Relaxed structures from a DFT study of interstitial O near the interface of SiO2 on Si0.75Ge0.25(110) strained to Si

They can include metastable forms and reference structures, such as a clean host or a free molecule. Learned potentials proposed many of the starting structures, and made any amorphous part.

A periodic cell (Ge48H12O147Si256), relaxed in HSE06:
463
Lattice="10.8886 11.5491 0 -10.8886 11.5491 0 -0.1192 0.8476 31.2664" pbc="T T T"
Si 1.512 4.097 0.553
Si -2.921 6.083 0.641
Si -9.388 11.874 0.637
Si 1.497 11.873 0.642
Si 1.509 15.648 0.555
Si -2.921 17.636 0.64
Si 2.863 6.041 0.685
Si 1.466 7.903 0.665
Si -8.159 9.883 0.725
Si 2.726 9.883 0.725
Si -2.952 13.719 0.655
Si 7.936 13.719 0.651
Si 2.861 17.591 0.682
Si 1.465 19.454 0.665
Si -2.823 9.942 0.812
Si 8.065 9.945 0.808
Si -7.984 13.756 0.788
Si 2.9 13.756 0.789
Si -4.198 15.693 0.85
Si -4.178 8.038 0.851
Si 6.71 8.04 0.85
Si -4.258 11.775 0.867
Si 6.628 11.777 0.866
Si 6.686 15.69 0.851
Si 0.002 0.308 2.509
Si -1.388 2.209 2.465
Si 0.022 4.128 2.46
Si -1.393 6.027 2.471
Si 0 11.857 2.518
Si -1.392 13.757 2.472
Si 0.015 15.677 2.462
Si -1.397 17.578 2.475
Ge 0.016 7.954 2.582
Si -1.349 9.928 2.621
Ge 0.013 19.504 2.579
Si -1.35 21.478 2.616
Si 4.028 6.05 2.72
Si -6.899 9.906 2.709
Si 3.984 9.906 2.708
Si 4.026 17.598 2.715
Ge -5.495 7.995 2.803
Ge 5.393 7.998 2.803
Si -5.542 11.798 2.794
Si 5.336 11.798 2.789
Si -6.826 13.739 2.791
Si 4.045 13.734 2.8
Ge -5.476 15.683 2.822
Ge 5.403 15.677 2.822
Si 1.291 4.17 4.489
Si -2.686 6.047 4.497
Si -9.631 11.836 4.524
Si -2.731 13.746 4.473
Si 8.145 13.738 4.454
Si 1.277 15.716 4.494
Si -2.69 17.597 4.504
Si 2.679 6.057 4.617
Si 1.302 7.946 4.62
Ge -8.246 9.903 4.646
Ge -2.703 9.906 4.603
Ge 2.641 9.908 4.649
Ge 8.181 9.906 4.596
Si -4.103 11.84 4.622
Si 1.232 11.823 4.55
Si 6.776 11.837 4.612
Ge -8.264 13.763 4.639
Si 2.667 17.597 4.604
Si 1.298 19.49 4.617
Si -4.062 7.946 4.677
Si 6.818 7.945 4.684
Ge 2.604 13.755 4.652
Si -4.03 15.683 4.673
Si 6.859 15.682 4.666
Si -0.01 0.263 6.478
Ge -1.444 2.151 6.459
Ge -0.055 4.126 6.465
Si 4.085 6.045 6.527
Si -1.389 6.09 6.463
Si -0.042 11.792 6.515
Ge -1.429 13.716 6.486
Ge -0.031 15.703 6.499
Si -1.412 17.637 6.482
Si 4.08 17.592 6.502
Si -1.324 21.466 6.533
Si -5.455 7.97 6.571
Si -0.022 7.981 6.555
Si 5.441 7.99 6.594
Si -6.803 9.896 6.566
Si -1.376 9.886 6.581
Si 4.085 9.907 6.567
Si -5.429 11.805 6.562
Si 5.459 11.813 6.559
Ge -6.81 13.755 6.592
Ge 4.075 13.761 6.593
Si -5.421 15.695 6.563
Si 5.469 15.697 6.556
Si -0.031 19.521 6.55
Si 1.272 4.045 8.449
Ge 2.624 5.979 8.429
Ge -2.764 6.072 8.418
Si 8.243 9.994 8.448
Ge -2.794 17.642 8.444
Si -4.142 8.012 8.524
Si 1.338 7.988 8.483
Si 6.862 8.145 8.47
Si -8.151 9.857 8.497
Si -2.743 9.902 8.493
Si 2.747 9.866 8.504
Ge -9.545 11.799 8.456
Si -4.098 11.816 8.489
Ge 1.345 11.807 8.473
Si 6.801 11.842 8.479
Si -8.196 13.742 8.522
Si -2.775 13.754 8.471
Si 2.7 13.766 8.533
Si 8.127 13.757 8.46
Si -4.144 15.659 8.511
Si 1.329 15.651 8.48
Si 6.775 15.664 8.489
Ge 2.715 17.592 8.47
Si 1.334 19.538 8.471
Si -1.409 2.181 10.391
Si -0.028 4.071 10.408
Si 3.869 5.717 10.412
Ge -1.344 6.061 10.394
O 5.039 6.82 10.363
Si 0.013 8.022 10.428
Si -1.379 9.902 10.41
Ge -5.481 11.716 10.442
Si -10.904 11.832 10.436
Si -0.04 11.82 10.435
Ge 5.424 11.862 10.443
Si -1.406 13.739 10.389
Si -0.018 15.636 10.406
Ge -1.346 17.62 10.396
Si 4.074 17.621 10.426
Si 0.022 19.574 10.428
Si -1.346 21.472 10.409
Si -5.456 7.954 10.478
Si 5.68 8.297 10.476
Si -6.865 9.8 10.469
Si 4.039 9.934 10.472
Si -6.914 13.59 10.465
Si 4.011 13.772 10.464
Ge -5.523 15.463 10.458
Ge 5.422 15.678 10.456
Si -2.766 13.754 12.311
Si 8.135 13.756 12.324
Si 1.314 15.645 12.345
Ge 2.674 17.608 12.349
Si 1.273 4.052 12.37
Ge 2.606 6.015 12.38
Ge -2.749 6.061 12.383
Si -4.144 7.995 12.434
Si 1.307 8.017 12.395
Si -8.183 9.886 12.419
Ge -2.725 9.903 12.387
Si 2.712 9.898 12.417
Ge 8.251 9.984 12.424
Si -9.545 11.79 12.369
Si -4.115 11.836 12.398
Si 1.342 11.798 12.353
Si 6.784 11.858 12.408
Si -8.219 13.71 12.404
Si 2.675 13.732 12.389
Si -4.135 15.647 12.392
Si 6.785 15.654 12.41
Ge -2.783 17.627 12.36
Si 1.304 19.563 12.406
Si 6.841 8.109 12.488
Ge -1.372 13.765 14.239
Ge -1.379 2.202 14.266
Si -0.012 4.133 14.316
Si -1.351 6.063 14.304
Ge 4.109 6.07 14.304
Si -0.021 7.981 14.346
Si -5.47 11.822 14.318
Ge 0.014 11.781 14.341
Si 5.418 11.83 14.32
Si -6.83 13.717 14.3
Si 4.055 13.723 14.293
Si -5.466 15.618 14.321
Si 5.423 15.622 14.32
Si 0.002 15.705 14.286
Si -1.377 17.61 14.286
Ge 4.1 17.616 14.327
Si -0.032 19.52 14.349
Si -5.46 8.034 14.392
Si 5.433 8.053 14.382
Si -6.855 9.917 14.384
Si -1.401 9.86 14.374
Si 4.031 9.928 14.387
Si -1.358 21.437 14.415
Ge 0.045 23.344 14.374
Si 1.471 4.105 16.147
Si 1.457 15.651 16.14
Si 2.743 6.044 16.25
Ge -2.81 6.057 16.188
Si -4.13 11.824 16.245
Si 2.778 13.722 16.248
Si 6.742 15.638 16.25
Ge -2.813 17.606 16.187
Si -2.811 9.906 16.256
Si 8.074 9.907 16.261
Si 6.748 11.82 16.253
Si -9.507 11.862 16.348
Si 1.356 11.854 16.325
Si -8.092 13.729 16.263
Ge -2.688 13.743 16.259
Ge 8.19 13.734 16.279
Si -4.147 15.639 16.252
Si 2.731 17.584 16.263
Si -4.199 8.019 16.388
Ge 1.309 7.973 16.356
Si 6.685 8.018 16.386
Si -8.176 9.922 16.368
Si 2.708 9.929 16.369
Ge 1.304 19.518 16.358
Si -1.367 5.94 18.043
Si -1.368 17.491 18.041
Si 0.198 4.201 18.061
Si 0.193 15.748 18.058
Si -1.212 2.33 18.172
Si 4.042 5.984 18.194
Si -0.228 7.977 18.24
Si -1.476 9.976 18.162
Si -5.432 11.793 18.201
Si -0.031 11.819 18.248
Si 5.445 11.792 18.206
Si -6.757 13.733 18.208
Si 4.117 13.73 18.195
Si -1.217 13.881 18.165
Si -5.433 15.658 18.223
Si 5.451 15.653 18.216
Si 4.042 17.531 18.199
Si -0.231 19.528 18.244
Si -1.479 21.528 18.167
Si -0.026 23.366 18.255
Si -5.605 7.944 18.367
Si 5.282 7.947 18.366
Si -6.889 9.976 18.372
Si 3.993 9.975 18.375
O -2.279 5.5 19.347
O -2.278 17.051 19.346
H -7.682 13.722 19.378
H 3.195 13.726 19.368
O -2.248 14.304 19.378
O 8.657 14.305 19.395
O 1.041 4.343 19.485
O 3.112 5.963 19.548
O -4.452 11.724 19.522
O 6.429 11.729 19.525
O 1.048 15.891 19.475
O -2.35 10.121 19.555
O 8.537 10.13 19.56
O -10.039 11.589 19.628
O 0.854 11.596 19.616
O 6.402 15.643 19.567
O -4.488 15.659 19.578
O 3.118 17.512 19.558
O -7.765 10.29 19.744
O 3.117 10.28 19.748
O -4.799 7.681 19.799
O 6.089 7.686 19.797
Si -2.914 4.127 19.926
Si -2.913 15.678 19.925
Si 1.916 5.338 20.422
Si 1.916 16.883 20.421
Si 0.283 7.928 20.519
Si -3.458 10.866 20.456
Si 7.425 10.871 20.459
Si 0.287 19.476 20.521
Si -9.115 10.655 20.575
Si 1.766 10.659 20.573
O 1.031 6.562 20.991
O 1.068 9.266 20.985
O 1.026 18.103 20.988
O 1.089 20.804 20.985
H -1.035 7.949 21.178
H -1.027 19.508 21.186
Si -4.773 8.198 21.326
Si 6.114 8.2 21.324
O -4.228 9.718 21.294
O 6.657 9.721 21.294
O -2.632 4.14 21.489
O -2.809 11.903 21.509
O 8.072 11.909 21.512
O -2.607 15.68 21.484
O 2.5 4.519 21.671
O 2.496 16.061 21.671
O -8.929 11.464 21.95
O 1.953 11.47 21.946
O -6.248 8.231 22.005
O 4.639 8.229 22.004
O -3.894 7.225 22.296
O -3.894 18.776 22.293
O -7.812 13.657 22.579
O 3.082 13.655 22.584
O -5.942 15.519 22.569
O 4.945 15.522 22.575
Si -7.537 15.239 22.734
Si 3.351 15.238 22.737
Si -2.173 4.603 22.943
Si -2.165 16.153 22.94
O -1.706 6.159 23.016
Si -3.188 12.384 23.004
Si 7.696 12.384 23.009
O -4.279 13.564 23.012
O 6.607 13.565 23.021
O -1.705 17.711 23.011
Si -8.815 12.531 23.155
Si 2.074 12.531 23.155
O -0.939 3.711 23.448
Si -2.783 7.278 23.492
O -0.931 15.267 23.457
Si -2.783 18.827 23.489
O 0.697 1.687 23.634
Si -6.431 8.349 23.609
Si 4.456 8.346 23.608
O 0.7 13.239 23.637
Si -4.807 14.965 23.596
Si 6.078 14.967 23.604
O -2.461 8.868 23.664
O -2.463 20.418 23.664
O -3.531 4.385 23.818
O -3.868 11.161 23.775
O 7.013 11.159 23.775
O -1.857 12.822 23.777
O 9.028 12.815 23.783
O -3.528 15.934 23.806
O -7.659 9.306 23.98
O 3.227 9.301 23.979
Si -0.687 2.288 24.179
O 4.108 6.879 24.216
O -5.051 8.917 24.249
O 5.835 8.915 24.249
Si -0.684 13.84 24.181
O 4.108 18.431 24.217
O 2.939 4.058 24.265
O 2.934 15.608 24.266
Si -3.649 9.715 24.41
Si 7.236 9.714 24.41
O -8.209 11.79 24.464
O 2.679 11.785 24.462
H 0.398 9.197 24.831
O 0.804 10.062 24.837
H 0.401 20.748 24.828
O 0.806 21.614 24.835
Si -8.488 10.277 24.973
Si 2.399 10.273 24.973
O -5.546 14.827 25.039
O 5.336 14.828 25.045
O -3.048 6.855 25.054
O -3.049 18.402 25.051
Si -6.99 15.355 25.553
Si 3.891 15.357 25.556
Si 3.609 6.706 25.75
Si 3.607 18.258 25.75
O -0.772 2.542 25.784
O -0.772 14.089 25.787
O 2.008 6.963 25.866
O 2.006 18.517 25.864
O -3.285 9.94 25.965
O 7.601 9.94 25.965
O -0.591 7.155 26.14
O -0.593 18.702 26.14
O -1.817 4.888 26.342
O 4.008 5.24 26.301
Si -2.072 6.482 26.293
O -1.819 16.435 26.341
O 4.002 16.792 26.303
Si -2.074 18.029 26.292
O -8.002 10.033 26.504
O 2.888 10.03 26.503
H -4.217 12.268 26.482
H 6.661 12.267 26.474
O -7.624 14.245 26.52
O 3.255 14.248 26.523
O -6.516 7.849 26.585
O 4.375 7.846 26.584
Si 0.811 7.044 26.946
Si 0.81 18.594 26.945
Si -1.42 3.448 26.958
Si -4.108 10.902 26.991
Si 6.777 10.904 26.989
Si -1.42 14.996 26.96
O -5.562 10.272 27.194
O 5.327 10.268 27.201
Si -6.803 9.278 27.285
Si 4.086 9.274 27.285
O -2.748 7.042 27.644
O -2.746 14.361 27.648
O 8.141 14.361 27.644
O -2.751 18.59 27.643
O -9.491 12.863 27.813
O 1.392 12.864 27.82
O 0.889 5.779 27.916
O 1.01 8.321 27.899
O 0.893 17.329 27.915
O 1.006 19.87 27.899
Si -8.222 13.844 27.951
Si 2.661 13.845 27.955
O -0.394 3.6 28.203
O -0.395 15.153 28.204
O -3.388 10.899 28.436
O 7.502 10.911 28.431
O -1.004 12.039 28.573
O 9.889 12.044 28.57
O 2.188 3.643 28.713
O -1.195 9.444 28.734
O 2.185 15.193 28.721
O -1.197 20.998 28.733
Si 0.806 4.47 28.83
O -7.019 8.889 28.844
O 3.867 8.884 28.845
O -7.122 13.062 28.844
O 3.763 13.062 28.845
Si 0.804 16.022 28.832
O -3.495 4.964 28.943
O -3.49 16.513 28.948
Si -3.457 6.56 29.005
Si -10.328 12.132 28.98
Si 0.556 12.13 28.985
Si -3.417 14.917 29.013
Si 7.467 14.918 29.009
Si -3.456 18.11 29.007
O -4.964 7.149 29.093
Si 0.366 9.194 29.075
O 1.125 10.623 29.15
Si -1.946 10.828 29.104
Si 8.944 10.836 29.1
O -4.939 14.409 29.104
O 5.945 14.411 29.101
O -4.963 18.696 29.095
Si 0.364 20.746 29.074
O 1.126 22.173 29.146
Si -6.119 7.994 29.854
Si 4.77 7.992 29.856
Si -6.076 13.634 29.931
Si 4.81 13.635 29.931
O -2.572 6.992 30.304
O -2.569 14.477 30.333
O 8.316 14.478 30.328
O -2.57 18.547 30.304
O 0.564 4.856 30.381
O -10.204 12.884 30.408
O 0.675 12.88 30.415
O 0.56 16.41 30.382
O 0.491 8.522 30.535
O 0.488 20.076 30.535
O 3.784 6.992 30.663
O -2.045 10.918 30.707
O 8.841 10.928 30.702
O 3.781 18.542 30.659
O -5.369 12.475 30.803
O 5.521 12.476 30.799
O -5.373 8.999 30.871
O 5.515 9.001 30.87
H -7.327 10.751 30.859
H 3.56 10.754 30.86
O -6.893 14.612 30.924
O 3.995 14.609 30.929
H -5.298 16.579 31.006
H 5.591 16.579 31.003
